Simulation summary

- bare m-HfO2(-111) surface with HCl added (10.7 per nm²), recoil ejection of HCl from the surface, 0 K, 1.31 nm² cell, one trajectory, 0.4301 eV kick of HCl as one unit along the outward surface normal, not covalently bound, Cl 2.95 Å beneath the topmost atom: r2SCAN molecular dynamics (remark: may be off, as the trajectory didn't conserve energy well) local moment μ(HCl) (within atomic spheres, t = 34.3 fs) 0.00 μ_B, local moment μ(HCl) (within atomic spheres, t = 70.3 fs) 0.00 μ_B, local moment μ(HCl) (within atomic spheres, t = 107.8 fs) 0.00 μ_B, local moment μ(HCl) (within atomic spheres, t = 149.8 fs) 0.00 μ_B, local moment μ(HCl) (within atomic spheres, t = 194.8 fs) 0.00 μ_B, local moment μ(HCl) (within atomic spheres, t = 241.3 fs) 0.00 μ_B